{"compound": "TlTc2Ti3", "space_group": "P4/mmm", "method": "r²SCAN", "total magnetic moment per atom [μB per atom]": 0.00}
{"compound": "SnHfO4", "space_group": "Cmmm", "method": "r2SCANh", "total magnetic moment per atom [μB per atom]": 0.00}
{"compound": "Y4CN", "space_group": "Imma", "method": "r2SCAN+rVV10", "total magnetic moment per atom [μB per atom]": 0.00}
{"compound": "YSbSe3", "space_group": "P21/m", "method": "HSE06+D3", "total magnetic moment per atom [μB per atom]": 0.00}
{"compound": "SrMg2Au", "space_group": "Cmcm", "method": "r²SCAN", "total magnetic moment per atom [μB per atom]": 0.00}
{"compound": "PtC8S4F12", "space_group": "P2_1/c", "method": "r2SCAN+rVV10", "total magnetic moment per atom [μB per atom]": 0.00}
{"compound": "InAlSb2", "space_group": "P-4m2", "method": "r²SCAN", "total magnetic moment per atom [μB per atom]": 0.00}
{"compound": "strontium selenate", "space_group": "P2_1/c", "method": "r2SCAN+rVV10", "total magnetic moment per atom [μB per atom]": 0.00}
{"compound": "Fe2Ta4N", "space_group": "Fd-3m", "method": "r²SCAN", "total magnetic moment per atom [μB per atom]": 0.65}
{"compound": "Rh2LiSb", "space_group": "Fm-3m", "method": "r²SCAN", "total magnetic moment per atom [μB per atom]": 0.00}
{"compound": "VPbTeO6", "space_group": "P-31c", "method": "r²SCAN", "total magnetic moment per atom [μB per atom]": 0.00}
{"compound": "BiNa2Cs2", "space_group": "R-3m", "method": "r2SCAN+rVV10", "remark": "the magnetic order is undecided", "total magnetic moment per atom [μB per atom]": 0.00}
{"compound": "inverse perovskite PbNd3N", "method": "r²SCAN", "remark": "4f moments left out", "total magnetic moment per atom [μB per atom]": 0.00}
{"compound": "fluorite-type radium fluoride", "method": "r²SCAN", "total magnetic moment per atom [μB per atom]": 0.00}
{"compound": "Sn16Zn15RuSb32", "space_group": "P-4", "method": "PBEsol", "total magnetic moment per atom [μB per atom]": 0.00}
{"compound": "LaSb3Se6", "space_group": "P2_1/m", "method": "HSEsol", "total magnetic moment per atom [μB per atom]": 0.00}